Crystal; Symmetry; Method; Result
I4 K2 Pt1; P4/mmm, #123; r²SCAN; "D_calc 4.35 g/cm³; E_compound − E_competing phases 25 meV per atom; cohesive energy per atom 2.82 eV atom⁻¹"
O6 Ra2 Sr1 W1; I4/m, #87; PBEsol; D_calc 8.48 g/cm³
I1 La1 Te1; Pnma, #62; r2SCAN+rVV10; "D_calc 6.20 g/cm³; E_compound − E_competing phases 78 meV per atom; cohesive energy per atom 4.49 eV atom⁻¹"
F1 K2 Nb2 O5; P4/mmm, #123; r²SCAN; "D_calc 4.61 g/cm³; E_compound − E_competing phases 64 meV per atom; cohesive energy per atom 5.73 eV atom⁻¹; total density of states (TDOS) at EF 0.20 per eV per atom"